Calculated properties

At the SevenNet-0 (machine-learned potential) level, RePtSb (rhenium platinum antimonide) (F-43m) (fixed MnPtSb cell) (remark: without LO-TO splitting) shows a top zone-centre optical mode of 144 cm-1. At the DFT (PBEsol) level, ScAl$_3$O$_6$ (scandium aluminum oxide) (R3) shows an average electron effective mass of 2.39 m_e. At the DFT (PBEsol) level, ordered HgSe$_{0.5}$Te$_{0.5}$ (P3m1) shows a cell volume per atom of 32 A^3/atom. At the DFT (r2SCAN) level, Ti$_3$C$_2$Ge MAX phase shows a near-Fermi-level density of states (DOS, window half-width ≈ 0.4 eV) of 0.297 states/eV per atom. According to DFT (r2SCAN), B1 indium(III) nitride has a Poisson's ratio from the Hill-averaged bulk and shear moduli of 0.254, a polycrystalline longitudinal sound velocity of 6.266 km s⁻¹, a transverse sound velocity v$_t$ of the polycrystalline aggregate of 3.598 km s⁻¹ and a Debye temperature Θ$_D$ from the average sound velocity of 510.4 K. In experiments on InN (P63mc), the Debye temperature is 660 K (298 K). At the PET-MAD-S 1.6 (machine-learned potential) level, divanadium hydride (V$_2$H) (C222) (remark: without LO-TO splitting) shows a top zone-centre optical mode of 1479 cm-1. According to DFT (r2SCAN), Ga$_2$NAs (Cm) (fixed Ga$_2$NP cell) has a near-Fermi-level density of states (DOS, window half-width ≈ 0.4 eV) of 0.033 states/eV per atom. At the DFT (PBE) level, BaSrRu2O6 (Imm2) shows a net spin moment of 0.4 μ_B/atom.